DFT results

Crystal & Space group & Case & Theory & Calculated E$_{gap}$ [eV] & expt. \\
\hline
RaAg2SnSe4 & I222 & (001) surface, 8.5 Å film & HSE06 & 1.99 & - \\
YIrGa & Pnma & (001) surface, 11.5 Å film & HSE06 & 0.00 & - \\
Ca$_2$CsH$_8$Rb$_3$ & #38 & - & GW (G0W0@HSE06) & 5.95 & - \\
CdSe & P42/mnm & (001) surface, 10.8 Å film & HSE06 & 2.09 & bulk CdSe (P63mc): band gap = 1.75 eV (298 K) \\
HgGa2Se2 & C2/m & - & HSE06 & 1.80 & - \\
CF$_2$Sc$_2$ MXene & - & - & RS-DDH & 2.11 & - \\
HfNb$_2$O$_8$Ti & #35 & - & PBEsol & 0.00 & - \\
Cs2BiF6 & Fm-3m & (111) surface, 10.7 Å film & HSE06 & 0.00 & - \\